Calculated properties

Ir substituting for Pd in PdTe2 in P-3m1 (11.1% Ir) was studied in DFT-LDA, where its density of electronic states g(E) within roughly 0.4 eV on either side of the Fermi level equals 0.475 states/eV per atom.
Neutral Va_Te in a sheet of GeTe (supercell of 36 atoms) was studied in GGA-PBEsol, where its theoretical maximum bandgap in the neighbourhood of the Fermi energy equals 0.215 eV and its theoretical E_LUMO − E_HOMO equals 0.215 eV.
the KO₆ScTi₂(001) surface in #15 (d_slab = 11.7 Å) was studied in WC, where its electron affinity (EA) equals 2.27 eV.
Neutral Va_W (site 4 of 4) in Mo₇W₅ in #10 (supercell of 24 atoms) was studied in r2SCAN+SOC, where its density of electronic states g(E) within roughly 0.4 eV on either side of the Fermi level equals 0.536 states/eV per atom.
the Br₂Cl₄Tl₂W(110) surface in #12 (d_slab = 11.4 Å) was studied in GGA-PBEsol, where its γ_surf equals 0.06 J/m².
Within DFT-LDA, the Br₆Rb₂Zr(111) surface in #225 (d_slab = 18.4 Å) is found to have an electron affinity (EA) of 3.81 eV.
Within r2SCAN meta-GGA, neutral Va_In in BiCaIn₂ in #123 (32-site supercell, all Δμ = 0 relative to the elemental phases) (remark: doubtful) is found to have a formation enthalpy of 0.39 eV.
Within HSE12s, Hf₄Rh₅Sc in #123 is found to have a density of electronic states g(E) within roughly 0.2 eV on either side of the Fermi level of 0.673 states/eV per atom.
Co_Cu in AuCuSi in #216 (substitution level 1/8) was studied in r2SCAN meta-GGA, where its unit cell dimension a equals 5.725 Å, its ⟨dNN⟩ (dopant site, 4-fold coordination) equals 2.385 Å and its relative change in volume per atom equals -1.091 %.
Within PET-OMAD-S (machine-learned potential), B_N (site 2 of 2) in beta-NTa₂ (substitution level 1/9) is found to have an energy of substitution of 1.71 eV.
the GaMg₃(112̄0) surface in #187 (d_slab = 6.4 Å) was studied in r2SCAN meta-GGA, where its theoretical bandgap energy equals 0.00 eV.
A neutral Al-on-Nb antisite in MgNbRuAl in F-43m (32-atom cell) was studied in r2SCAN meta-GGA (remark: doubtful: the moment doesn't fit the electron count, so bands are partly filled on this k-mesh), where its total spin magnetic moment of the cell equals 0.664 Bohr magnetons and its highest spin moment of any atom equals 0.044 Bohr magnetons.
the IrRhSi₂Zn₄(112̄0) surface in #187 (d_slab = 4.0 Å) was studied in HSE06 hybrid DFT, where its theoretical bandgap energy equals 0.00 eV.
Within evGW@r2SCAN, C₅GeSi₆ in #21 is found to have a theoretical maximum bandgap in the neighbourhood of the Fermi energy of 0.855 eV and a theoretical E_LUMO − E_HOMO of 0.855 eV.
Within GGA-PBEsol, Se_Te in Ag₂SSnTe₂ in #8 (substitution level 1/12) is found to have a unit cell dimension a of 7.438 Å, a unit-cell parameter b of 13.18 Å, a lattice parameter c of 7.052 Å, a ⟨dNN⟩ (dopant site, 4-fold coordination) of 2.614 Å and a relative change in volume per atom of -0.997 %.
MgHfBi in P4/nmm was studied in vdW-DF3-opt1, where its density of electronic states g(E) within roughly 0.2 eV on either side of the Fermi level equals 0.324 states/eV per atom.
Within HSE06+D3(BJ), Ge_N in F₂NP in #36 (substitution level 1/8) is found to have a theoretical E_LUMO − E_HOMO of 1.997 eV, a total spin magnetic moment of the cell of 1 Bohr magnetons and a highest spin moment of any atom of 0.296 Bohr magnetons.
Within HSE06 hybrid DFT, neutral Hᵢ in CS₃Te₃Y₈ in #166 (30-site supercell, all Δμ = 0 relative to the elemental phases) (remark: doubtful: it includes the strain energy of another functional's geometry) is found to have a formation enthalpy of -0.63 eV.
the B₆Ba(110) surface in #221 (d_slab = 12.0 Å) was studied in GGA-PBEsol, where its theoretical bandgap energy equals 0.00 eV.
ordered BaN₃Br₀.₅Cl₀.₅ in #6 was studied in DFT-LDA, where its harmonic mean of the directional hole effective masses equals 6.183 mₑ.
Within r2SCAN meta-GGA, the (101) surface of Fe2CoB2 in P4/mbm (6.3 Å film) (remark: doubtful) is found to have a γ_surf of 3.01 J/m².
Cd_Al in AlHfRh₄Zn₂ in #123 (substitution level 1/4) was studied in r2SCAN meta-GGA, where its density of electronic states g(E) within roughly 0.4 eV on either side of the Fermi level equals 0.258 states/eV per atom.
Within BLYP, the (100) surface of LiAuS2 in C2/m (6.7 Å film) is found to have an electron affinity (EA) of 4.96 eV.
Within PET-OMat-S (machine-learned potential), neutral Zn_Cu (site 2 of 6) in ordered Mg₀.₇₅Zn₀.₂₅Cu₂ in #8 (36-site supercell, all Δμ = 0 relative to the elemental phases) is found to have a formation enthalpy of -0.22 eV.